Q: What does rev-vdW-DF2//r2SCAN+rVV10 give for the reaction OH* + EtSH → SEt* + H2O (surface group's replacement) on a-SiO2 with 4.1 OH/nm² (1.45 nm² surface cell) (remark: not checked against measurements; one patch of a glass that a learned potential made)?
A: The energy barrier measured from the adsorbed state is 1.79 eV, the E_TS − E(separated reactants) is 1.03 eV and the reverse activation energy from the adsorbed products is 0.81 eV.

Q: What does optB88-vdW//r2SCAN+rVV10 give for the reaction Mo(CO)5* + H2 → Mo(CO)4(H2)* + CO on Si(100)-(2×1), with one H on each dimer atom, carrying the product of Mo(CO)6 → Mo(CO)5* + CO (1.18 nm² supercell) (remark: not checked against measurements; a lower path may exist; the ligand could probably leave far faster unaided)?
A: The reaction barrier from the adsorbed state is 1.55 eV and the energy of the transition state with respect to the separated reactants is 1.45 eV.